First-principles data

r2SCAN meta-GGA run on BeAl2SiN4 (No. 7) finished: stabilisation energy of the self-trapped hole relative to the delocalised hole = 0.24 eV, hole polaron level depth (ε_pol − E_VBM) = 1.43 eV
r2SCAN meta-GGA run on Y2Be2O5 (No. 2) finished: stabilisation energy of the self-trapped hole relative to the delocalised hole = 1.08 eV, hole polaron level depth (ε_pol − E_VBM) = 2.60 eV
r2SCAN meta-GGA run on RbIO3 (No. 160) finished: stabilisation energy of the self-trapped hole relative to the delocalised hole = 0.24 eV, hole polaron level depth (ε_pol − E_VBM) = 1.65 eV
r2SCAN meta-GGA run on CsVF6 (No. 148) finished: stabilisation energy of the self-trapped hole relative to the delocalised hole = 1.78 eV, hole polaron level depth (ε_pol − E_VBM) = 3.75 eV, self-trapped hole (STH) migration energy = 0.33 eV
r2SCAN+rVV10 run on Rb3Mg3CH3Br8 (No. 40) finished: stabilisation energy of the self-trapped hole relative to the delocalised hole = 1.26 eV, hole polaron level depth (ε_pol − E_VBM) = 2.88 eV
r2SCAN+rVV10 run on S4O11 (P1) finished: stabilisation energy of the self-trapped hole relative to the delocalised hole = 1.32 eV, hole polaron level depth (ε_pol − E_VBM) = 2.89 eV
r2SCAN meta-GGA run on LiAsTeO6 (No. 163) finished: stabilisation energy of the self-trapped hole relative to the delocalised hole = 0.85 eV, hole polaron level depth (ε_pol − E_VBM) = 2.18 eV
r2SCAN+rVV10 run on AsO2 (Pnma) finished: stabilisation energy of the self-trapped hole relative to the delocalised hole = 0.97 eV, hole polaron level depth (ε_pol − E_VBM) = 2.64 eV
r2SCAN+rVV10 run on S3O8 (P1) finished: stabilisation energy of the self-trapped hole relative to the delocalised hole = 1.18 eV, hole polaron level depth (ε_pol − E_VBM) = 2.96 eV
r2SCAN meta-GGA run on Be2GeO4 (I-42d) finished: stabilisation energy of the self-trapped hole relative to the delocalised hole = 0.77 eV, hole polaron level depth (ε_pol − E_VBM) = 2.00 eV
r2SCAN meta-GGA run on SnGeSiO6 (No. 102) finished: stabilisation energy of the self-trapped hole relative to the delocalised hole = 0.27 eV, hole polaron level depth (ε_pol − E_VBM) = 1.35 eV
r2SCAN meta-GGA run on BaTe2O6 (No. 63) finished: stabilisation energy of the self-trapped hole relative to the delocalised hole = 0.72 eV, hole polaron level depth (ε_pol − E_VBM) = 1.81 eV